Computed values

We ran DFT-r2SCAN on B₆Hf₂Zr in P6₃/mmc and found that its total magnetic moment per atom is 0.00 Bohr magnetons per atom.
When As₂BaO₈Pb in P321 is calculated with DFT-r2SCAN, the total magnetic moment per atom is 0.00 Bohr magnetons per atom.